Simulation summary

Ge(110):H (1 H per top Ge), etch step (*Ge)(*GeH)GeF2 + HF(g) + HF(g) → (*GeH)GeF3 + *GeH + HF(g) (HF breaking the Ge-Ge back bond, with a second HF as the proton's relay; once the site has reacted with 1 HF), cell area 1.36 nm² | HSE06-D3(BJ)//r2SCAN+rVV10 (remark: its k-points omit Γ, so the gap may be too wide) | calculated band gap of the thin slab before the reaction step, including surface states: 2.41 eV | vacuum-aligned HOMO level of the starting slab: -5.42 eV | E$_{LUMO}$ (slab, before reaction, vs. vacuum): -3.01 eV | calculated post-step slab gap (thin slab, incl. surface states, free of gaseous products): 2.43 eV | E$_{HOMO}$ − E$_{vac}$ of the slab (after the step, any gaseous product desorbed): -5.95 eV | lowest unoccupied energy level of the slab relative to vacuum after the reaction step and removal of any gaseous product: -3.53 eV
Si(100)-(2×1), with one Cl on each dimer atom, etch step (*O)(*Si)(*SiCl)SiCl + Cl(g) → (*Si)(*SiCl)SiCl2 + *O• (Cl• breaking the Si-O back bond, from the Si side; O inserted in one of its back bonds), 1.18 nm² cell | HSE06-D3(BJ)//r2SCAN+rVV10 (remark: its k-points omit Γ, so the gap may be too wide) | calculated band gap of the thin slab before the reaction step, including surface states: 2.16 eV | vacuum-aligned HOMO level of the starting slab: -6.61 eV | E$_{LUMO}$ (slab, before reaction, vs. vacuum): -4.45 eV
α-cristobalite SiO2(101) with 4.9 single silanols per nm², reaction Si-O-H* + Zr(NMe2)4 → Si-O-Zr(NMe2)3* + HNMe2 (next cycle's ligand exchange; following O-H* + SiCl4 → O-SiCl3* + HCl and then O-SiCl3* + H2O → O-SiCl2(OH)* + HCl and then O-SiCl2(OH)* + H2O → O-SiCl(OH)2* + HCl and then O-SiCl(OH)2* + H2O → O-Si(OH)3* + HCl; the grafted Si is bonded to one O of the surface), 1.63 nm² cell | HSE06-D3(BJ)//r2SCAN+rVV10 | calculated thin-slab band gap including surface states before the reaction: 7.65 eV | vacuum-referenced highest occupied level of the unreacted slab: -8.91 eV | pre-reaction slab LUMO (vs. vacuum): -1.25 eV | calculated E$_{LUMO}$ − E$_{HOMO}$ of the thin slab after the step (surface states counted, any volatile product removed): 4.58 eV | energy of the slab's highest occupied state with respect to vacuum after reaction and desorption of any gaseous byproduct: -5.73 eV | slab LUMO energy relative to vacuum after the reaction step (any gaseous product removed): -1.15 eV
β-phase Si$_3$N$_4$(0001) at coverages of 6.0 NH$_2$ nm⁻² and 6.0 NH nm⁻², reaction N-SiH2(NMe2)* + NH3 → N-SiH2(NH2)* + HNMe2 (co-reactant's ligand exchange; following N-H* + SiH2(NMe2)2 → N-SiH2(NMe2)* + HNMe2; the grafted Si is bonded to one NH of the surface), cell area 1.50 nm² | HSE06-D3(BJ)//r2SCAN+rVV10 | calculated thin-slab band gap including surface states before the reaction: 4.21 eV | vacuum-referenced highest occupied level of the unreacted slab: -4.99 eV | pre-reaction slab LUMO (vs. vacuum): -0.78 eV | calculated thin-slab band gap including surface states at the transition state: 4.03 eV | calculated E$_{LUMO}$ − E$_{HOMO}$ of the thin slab after the step (surface states counted, any volatile product removed): 4.18 eV | energy of the slab's highest occupied state with respect to vacuum after reaction and desorption of any gaseous byproduct: -4.92 eV
Si0.5Ge0.5(100)-(2×1), with one F on each dimer atom, etch step (*GeF)(*Si)2SiF + F2(g) → (*Si)2SiF2 + *GeF2 (F2 breaking the Si-Ge dimer bond), at the Si that starts bonded to F at 1.59, Si at 2.35, Si at 2.35 and Ge at 2.47 Å, whose 2.47 Å bond breaks, 1.22 nm² cell | r2SCAN+rVV10 (remark: its k-points omit Γ, so the gap may be too wide; one random arrangement of the alloy) | calculated band gap of the thin slab before the reaction step, including surface states: 1.41 eV | calculated post-step slab gap (thin slab, incl. surface states, free of gaseous products): 1.48 eV
unterminated a-Al$_2$O$_3$ slab, etch step *AlBr + HBr(g) → *AlBr-Br + H (on 1 Br) (HBr splitting its H-Br bond; once the site has reacted with 1 HBr), initial-state d(Al–O) = 1.71, 1.79, 1.82 Å, d(Al–Br) = 2.27 Å, 1.11 nm² surface cell | HSE06-D3(BJ)//r2SCAN+rVV10 (remark: one patch of a glass that a learned potential made) | calculated band gap of the thin slab before the reaction step, including surface states: 4.83 eV | vacuum-aligned HOMO level of the starting slab: -7.75 eV | E$_{LUMO}$ (slab, before reaction, vs. vacuum): -2.92 eV | calculated band gap of the thin slab at the transition state, including surface states: 4.95 eV